DFT results

Within r2SCANh, LuSc15W16N48 (R3) is found to have a magnetization M of 0.00 μB per atom.
Within r2SCAN, MnIr2 (I4_1/amd) is found to have a magnetization M of 0.00 μB per atom.
Co8PdGe8Te7 (P1) was studied in r2SCAN, where its magnetization M equals 0.00 μB per atom.
Within r2SCAN+rVV10, Pd8HfO(Se2O5)6(Se2O6)(SeO3) (P1) is found to have a magnetization M of 0.00 μB per atom.
Within r2SCANh, La24In7GaO48 (Cm) is found to have a magnetization M of 0.00 μB per atom.
Within r2SCAN+U, BaMg2(PO4)2 (I4_1/acd) is found to have a magnetization M of 0.00 μB per atom.
Within HSE06, ZnGaAsS (R3m) is found to have a magnetization M of 0.00 μB per atom.
NiSnP (P2_1/c) was studied in r2SCAN, where its magnetization M equals 0.00 μB per atom.
BaSrRuO4 (I4mm) was studied in r2SCAN (remark: the magnetic order is undecided), where its magnetization M equals 0.29 μB per atom.
Within HSE06, LaYO2(O2) (Cm) is found to have a magnetization M of 0.00 μB per atom.
Within r2SCAN, beta-Mn-type Pd3Ag2S is found to have a magnetization M of 0.00 μB per atom.
Within r2SCAN, LuGaGe2 (P4/mmm) is found to have a magnetization M of 0.00 μB per atom.